Simulation summary

crystal	space group	case	theory	remark	result
otherwise H-terminated Si(001)-2×1	-	band of the antisymmetric deformation of SiH3 bonded to Si (mixed with the antisymmetric deformation of SiH3 bonded to Ge; 2 modes per cell) at the reacting site after the step Si2H6(g) → SiH3* + SiH3* (at neighbouring atoms of two dimers in one row (bare Si and bare Ge)), 2.4 nm² cell	DFT (PBEsol)	not checked against measurements; the product may have lower forms	infrared intensity I_⊥ (per cell, field perpendicular to the surface plane) 4.4 km/mol
the gas-phase reaction Ni(dmap)2 + HF → NiF(dmap) + Hdmap	-	dmap: 1-dimethylamino-2-propoxo	ωB97M-V//PBE0-D3(BJ)	not checked against measurements; unsure, as CCSD(T) disagrees; a ground state's spin is unsure	ΔrH(298 K) 51.9 kJ/mol; ΔG_r at 298 K and 1 bar 22 kJ/mol; ΔG_r at 500 K and 1 bar 2 kJ/mol; ΔG_r at 700 K and 1 bar -17 kJ/mol
the gas-phase dissociative ionization e⁻ + ZnFI → ZnI⁺ + F + 2 e⁻	-	-	B2GP-PLYP-D3(BJ)//ωB97X-D3(BJ)	not checked against measurements	thermochemical threshold E_th(0 K) 13.33 eV
an O vacancy with added 2 H near the interface of amorphous Al2O3 on bixbyite In2O3(001)	-	0.0 Å into the bixbyite In2O3 from interface 1	DFT (r2SCAN)	one site in one model; the passivant doesn't stay bonded at the defect; a nearby site is lower; a lower state of another sort isn't counted; its depth differs with its charge; not checked against measurements	binding energy (positive if bound) relative to 2 free H atoms (Fermi level at the VBM of bixbyite In2O3) 7.21 eV
NiSi2	Fm-3m	unsupported 0.62-nm-thick nanosheet with (111) faces, made, 6 atomic layers, both faces Si-terminated and cut 0.78 Å above the next Ni layer, with 8 H atoms/nm² adsorbed in an ordered layer on the top face	DFT (r2SCAN)	magnetic here, unlike the bulk, perhaps spuriously	density of states at the Fermi energy per conductor atom 0.305 states/(eV atom)
gaseous MoO2H⁻	-	triplet, anion of: hydridodioxomolybdenum	B2GP-PLYP-D3(BJ)//ωB97X-D3(BJ)	the singlet is spin-contaminated, so the true gap is probably about twice this	singlet–triplet electronic energy gap (E_S − E_T) 0.22 eV
a-Si3N4 surface bearing 4.3 NH2 groups and 4.3 NH groups per nm²	-	reaction [C5HF6O2]* + RuO4 → [C5HF6O2]O2RuO2* at a full inhibitor layer of hexafluoroacetylacetone (enol) (bound by Hhfac + NH2* → C5HO2F6* + NH3; 1.7 per nm²), 1.16 nm² cell, gas at 10 Pa	transition-state theory on optB88-vdW//r2SCAN+rVV10	not checked against measurements; its edge-sharing tetrahedra may be unusually reactive; its electronic state is in doubt; one patch of a glass that a learned potential made; the product can fall back, so it assumes a further step that takes 1 s; the slab has a lower form; with estimated vibrations	base-10 logarithm of the per-site net rate in s⁻¹ at 150 °C, assuming no competing reactions -2.0; base-10 logarithm of the per-site net rate in s⁻¹ at 250 °C, assuming no competing reactions -4.1; base-10 logarithm of the per-site net rate in s⁻¹ at 350 °C, assuming no competing reactions -5.5
zinc replacing one host atom in the outermost plane of the copper (110) surface	-	-	BEEF-vdW on rescaled rev-vdW-DF2 geometries	the same calculation in rev-vdW-DF2 missed its lab check on pure metals	E_sub (Zn replacing Cu, solid Zn and Cu as references) -0.49 eV; E_segr from a like site at 3.7 Å depth to this site (negative if exothermic) -0.29 eV
R3m InGaZnO4 with Si substituted for 4% of the In atoms (4.9×10²⁰ cm⁻³)	-	crystal with Ga and Zn in separate layers, periodic array of neutral dopants, at the undoped r2SCAN lattice, no spin-orbit coupling	DFT (r2SCAN)	not checked against measurements	impurity scattering potential for electrons (rms matrix element times cell volume) at q = 0.50 Å⁻¹ and 0.80 eV from the conduction band edge 26 eV Å³
amorphous In-Ga-Zn oxide (In:Ga:Zn = 1:1:4)	-	Zn atom (with a share of the trapped electrons; neighbours O at 1.96 and 1.97 Å; nearest metal Zn at 2.42 Å; 1.66 Å from the defect) at an O vacancy holding one H (charge -1; as H on metal; the missing O was bonded to 4 Zn; nearest metals Zn at 1.5 Å, Zn at 1.7 Å, In at 2.1 Å, Zn at 2.7 Å and Zn at 3.3 Å)	DFT (r2SCAN)	a learned potential made the glass; it may ionize in a larger cell; metals trap two of the electrons, and in HSE06 such forms are almost never as stable as charge +1	increase in s-electron count within the atomic sphere relative to the same atom without the defect 0.16
subsurface interstitial N under the Si-terminated MnP-type RhSi(011) surface	-	axes b < a < c, 1.3 N atoms/nm², most stable site 2.15 to 4.3 Å deep	rev-vdW-DF2	a whole plane shifted sideways, so it may depend on the slab's size	wavenumber ν̃ of the lowest of three localised nitrogen vibrations in a static lattice 468 cm⁻¹; middle of the three vibrational frequencies of N (host atoms fixed) 594 cm⁻¹; N local vibrational mode (LVM) frequency, highest of three, host frozen 736 cm⁻¹
diffusion of the Mo self-interstitial along the (112)[1-10] symmetric tilt grain boundary in C11b MoSi2	-	-	DFT (r2SCAN)	not checked against measurements	energy barrier to migration along [1-10] 2.31 eV
B-Ta2O5	C2/c	interstitial P	hybrid DFT (HSE06)	this charge state isn't settled	d_min(P–O), q = +5 1.54 Å; d_min(P–O), q = +3 1.53 Å; d_min(P–O), q = -1 1.86 Å; d_min(P–O), q = -3 2.41 Å
2L-HfS2 (antiparallel, AbC AcB → AbC BaC sliding)	-	under a vertical pressure of 2 GPa, sites lettered from the bottom, anions in capitals	r2SCAN+rVV10	not checked against measurements	a (fixed at the monolayer value) 3.627 Å; change in electrostatic potential difference across the slab (vacuum above minus vacuum below) -71.0 mV; switchable P_2D (half the absolute change in vertical dipole per area) 0.314 pC/m; potential energy barrier for sliding one layer over the other 22.85 meV per unit cell; sliding barrier per area ΔE/A 2.005 meV/Å²; τ_max for interlayer sliding 479 MPa
tetragonal BaTiO3(001) film (space group P4mm) between two short-circuited RuO2-terminated SrRuO3(001) electrodes	-	17 cation planes thick, ending in BaO, cubic perovskite SrRuO3 strained to fit the film, abrupt single-domain model, with Sr in place of all the outermost cations at its top interface, polarized toward the top interface	LDA on r2SCAN+rVV10 geometries	not checked against measurements; sensitive to spin; a band edge may be pinned at the Fermi level	electric field in the film perpendicular to the interfaces (positive in the polarisation direction) -2.1 MV/cm
aqueous conversion of [ZrF3(OH)(H2O)4] (dodecahedral, singlet) to [ZrF3(OH)(H2O)2] (octahedral, singlet)	-	balanced by liquid water	LC-ωPBE-D3(BJ)/SMD//B3LYP-D4 with no outer waters	not checked against measurements	standard Gibbs free energy change at 25 °C -41.7 kJ/mol
transformation of HF plus SiH(OH)2(NHSiH3) into SiH3(NH2) plus SiHF(OH)2 under aqueous conditions	-	undissociated molecules at 1 mol/L in pure water, no explicit solvent	DLPNO-CCSD(T)/CBS//B3LYP-D4 plus ωB97M-V/SMD solvation	checked against only a few measurements; the continuum hydrates HF too weakly	reaction Gibbs energy Δ_rG at 25 °C -72.3 kJ/mol
an O vacancy with added 2 H near the interface of HfO2/SiO2 on Si0.75Ge0.25(001) strained to Si	-	0.1 Å into the amorphous SiO2 from interface 1, the upper (001) face of Si0.75Ge0.25 against SiO2	HISS	one site in one model; one charge is only metastable; the passivant doesn't stay bonded at the defect; its depth differs with its charge; the same calculation in HSE06 missed its lab check	Fermi level position above the Si0.75Ge0.25 VBM where the stable charge state changes between +2 and 0 -1.16 eV
isolated Rh adatom on Rh(111) with in-surface Ti at a concentration of 1/4 ML	-	-	transition-state theory on PBEsol	not checked against measurements; the added element's arrangement is assumed	k_hop per path along the easiest direction (T = 25 °C) 11000 s⁻¹; k_hop per path along the easiest direction (T = 100 °C) 480000 s⁻¹; k_hop per path along the easiest direction (T = 250 °C) 3.7e+07 s⁻¹; k_hop per path along the easiest direction (T = 400 °C) 4.1e+08 s⁻¹
one W atom on free-standing pristine monolayer 1H-TaS2	-	where it lands	rev-vdW-DF2	-	Bader charge of W 0.76 e; Hirshfeld-partitioned spin magnetization on W 0.00 μB; total spin moment M_tot 0 μB; distance of closest approach between W and S atoms 2.23 Å; distance of closest approach between W and Ta atoms 2.68 Å
reaction Pt(CH3)3Cp(g) + SiH3N(CH3)2(g) → PtSi(s) + CpH(g) + CH3NCH2(g) + 3/2 C2H4(g) + 3 H2(g)	-	-	CCSD(T) with measured sublimation enthalpies and rev-vdW-DF2's formation energy of the solid	-	reaction enthalpy at 298 K -0.40 eV
α-GeTe	R3m	interstitial Ti	DD-RSH-CAM	a lower state may be missing; this method missed its lab check	max. stable charge state q 2 e; lowest stable net charge 0.00 e
clean TiO2 anatase (101)	-	ordered monolayer of the phosphonic acid C4H11O3P (R-PO(OH)2 → RPO3H* + H*, R = butyl, H* on a surface anion), 2.58 molecules per nm², 1 per cell	rev-vdW-DF2	this kind of calculation missed its lab check; such tilts were far too large	off-normal tilt of the molecular chains 93 °
AlCl⁺ + SH dissociation channel of isolated AlCl(SH)⁺	-	-	ωB97M-V//ωB97X-D3(BJ)	not checked against measurements	ΔE_diss(0 K) 3.76 eV